First-principles data

tetragonal ordered Mg0.2Zn0.8Sc in P4/mmm / GGA-PBEsol / ΔE_f: -0.31 eV/atom